Computed values

Calculations on LuRh2 Laves phase with r²SCAN yield a logarithmic mean energy of the phonons that couple in r2SCAN of 12.8 meV and a product of λ and the phonons' mean square energy of 82 meV².

Calculations on Lu3Th [Pm-3m, no. 221] with r²SCAN yield a logarithmic mean energy of the phonons that couple in r2SCAN of 7.8 meV, a London penetration depth without defects in r2SCAN of 76 nm, a coherence length without defects in r2SCAN of 190 nm, a spread of the superconducting gap over the Fermi surface in r2SCAN of 56 % and a product of λ and the phonons' mean square energy in r2SCAN of 45 meV².

Calculations on Th2Tc3Ga [Cmcm, no. 63] with r²SCAN yield a logarithmic mean energy of the phonons that couple in r2SCAN of 11.7 meV, a London penetration depth without defects in r2SCAN of 87 nm, a coherence length without defects of 30 nm, a spread of the superconducting gap over the Fermi surface in r2SCAN of 34 % and a product of λ and the phonons' mean square energy in r2SCAN of 179 meV².

Calculations on Nb2MoSi2 [P4/mbm, no. 127] with r²SCAN yield a logarithmic mean energy of the phonons that couple in r2SCAN of 21.5 meV, a London penetration depth without defects of 64 nm, a coherence length without defects in r2SCAN of 158 nm, a spread of the superconducting gap over the Fermi surface in r2SCAN of 26 % and a product of λ and the phonons' mean square energy in r2SCAN of 346 meV².

With r²SCAN, we obtain for BaIr2BP [I4mm, no. 107] a logarithmic mean energy of the phonons that couple in r2SCAN of 19.2 meV and a product of λ and the phonons' mean square energy in r2SCAN of 221 meV².

Calculations on KPb4S5 [I4/m, no. 87] with r²SCAN yield a logarithmic mean energy of the phonons that couple in r2SCAN of 10.3 meV, a London penetration depth without defects in r2SCAN of 118 nm, a coherence length without defects in r2SCAN of 42 nm, a spread of the superconducting gap over the Fermi surface in r2SCAN of 35 % and a product of λ and the phonons' mean square energy in r2SCAN of 164 meV².

Calculations on Rb2Nb4O5F2 [I4/mmm, no. 139] with r²SCAN yield a logarithmic mean energy of the phonons that couple in r2SCAN of 29.3 meV and a product of λ and the phonons' mean square energy in r2SCAN of 291 meV².

With r²SCAN, we obtain for LiPdCuGe [F-43m, no. 216] a logarithmic mean energy of the phonons that couple in r2SCAN of 8.1 meV, a London penetration depth without defects in r2SCAN of 33 nm, a coherence length without defects in r2SCAN of 252 nm, a spread of the superconducting gap over the Fermi surface in r2SCAN of 33 % and a product of λ and the phonons' mean square energy in r2SCAN of 135 meV².

Calculations on Re2TcSi2 [I4/mmm] with r²SCAN yield a logarithmic mean energy of the phonons that couple in r2SCAN of 20.6 meV, a London penetration depth without defects of 40 nm, a coherence length without defects in r2SCAN of 3384 nm and a product of λ and the phonons' mean square energy in r2SCAN of 230 meV².

Calculations on CoCuBe2 [I4/mmm, no. 139] with r²SCAN yield a logarithmic mean energy of the phonons that couple in r2SCAN of 29.1 meV and a product of λ and the phonons' mean square energy in r2SCAN of 389 meV².

With r²SCAN, we obtain for MgTiRhIr [F-43m, no. 216] a logarithmic mean energy of the phonons that couple in r2SCAN of 17.3 meV and a product of λ and the phonons' mean square energy in r2SCAN of 14 meV².

With r²SCAN, we obtain for SrPtBi [Pnma, no. 62] a logarithmic mean energy of the phonons that couple in r2SCAN of 8.0 meV, a London penetration depth without defects in r2SCAN of 78 nm, a coherence length without defects in r2SCAN of 1122 nm and a product of λ and the phonons' mean square energy of 40 meV².

Calculations on BaLa3Bi4 [Pm-3m, no. 221] with r²SCAN yield a logarithmic mean energy of the phonons that couple in r2SCAN of 8.2 meV and a product of λ and the phonons' mean square energy in r2SCAN of 26 meV².

With r²SCAN, we obtain for NaPt3O4 [Pm-3n, no. 223] a logarithmic mean energy of the phonons that couple in r2SCAN of 14.7 meV and a product of λ and the phonons' mean square energy in r2SCAN of 45 meV².

Calculations on Hf3Tc3GaGe2 [P-62m, no. 189] with r²SCAN yield a logarithmic mean energy of the phonons that couple in r2SCAN of 14.2 meV, a London penetration depth without defects in r2SCAN of 113 nm, a coherence length without defects of 149 nm, a spread of the superconducting gap over the Fermi surface in r2SCAN of 79 % and a product of λ and the phonons' mean square energy in r2SCAN of 151 meV².

With r²SCAN, we obtain for TiCu2Hg [Fm-3m, no. 225] a logarithmic mean energy of the phonons that couple in r2SCAN of 7.4 meV, a product of λ and the phonons' mean square energy in r2SCAN of 73 meV² and a thermodynamic critical field at 0 K of 0 mT.

With r²SCAN, we obtain for Sr2Cu2Ga [P-3m1, no. 164] a logarithmic mean energy of the phonons that couple in r2SCAN of 9.5 meV and a product of λ and the phonons' mean square energy in r2SCAN of 44 meV².

Calculations on La2Au2Cd [P4/mbm, no. 127] with r²SCAN yield a logarithmic mean energy of the phonons that couple in r2SCAN of 7.8 meV, a London penetration depth without defects in r2SCAN of 64 nm, a coherence length without defects in r2SCAN of 292 nm, a spread of the superconducting gap over the Fermi surface in r2SCAN of 33 % and a product of λ and the phonons' mean square energy of 50 meV².

With r²SCAN, we obtain for PdAu2 [I4/mmm, no. 139] a logarithmic mean energy of the phonons that couple in r2SCAN of 9.3 meV and a product of λ and the phonons' mean square energy of 21 meV².

Calculations on β′-AgZn with r²SCAN yield a logarithmic mean energy of the phonons that couple in r2SCAN of 9.1 meV, a London penetration depth without defects in r2SCAN of 24 nm, a coherence length without defects in r2SCAN of 10873 nm and a product of λ and the phonons' mean square energy in r2SCAN of 58 meV².

With r²SCAN, we obtain for Ac4Bi3Po [Pm-3m] a logarithmic mean energy of the phonons that couple in r2SCAN of 8.9 meV and a product of λ and the phonons' mean square energy in r2SCAN of 18 meV².

With r²SCAN, we obtain for RaNbO3 [Pm-3m, no. 221] a logarithmic mean energy of the phonons that couple in r2SCAN of 37.5 meV and a product of λ and the phonons' mean square energy in r2SCAN of 449 meV².

Calculations on Li2MgPb [Fm-3m, no. 225] with r²SCAN yield a logarithmic mean energy of the phonons that couple in r2SCAN of 9.6 meV, a London penetration depth without defects in r2SCAN of 48 nm, a coherence length without defects in r2SCAN of 2828 nm and a product of λ and the phonons' mean square energy in r2SCAN of 160 meV².

With r²SCAN, we obtain for KTa2S4 [Pmm2, no. 25] a logarithmic mean energy of the phonons that couple in r2SCAN of 13.0 meV, a London penetration depth without defects in r2SCAN of 126 nm, a coherence length without defects in r2SCAN of 83 nm, a spread of the superconducting gap over the Fermi surface in r2SCAN of 62 % and a product of λ and the phonons' mean square energy in r2SCAN of 219 meV².